First-principles data

formula; space group; method; theoretical least direct gap [eV]
NbO6TeTl; Ima2; DFT-HSE06; 4.41
lithium tin selenide Li2SnSe3; Cc; DFT-HSE06; 2.17
cesium tin selenide CsSnSe3; P-1; DFT-HSE06; 2.14
cesium silver neptunium sulfide CsAgNpS3; Cmcm; DFT-HSE06; 2.04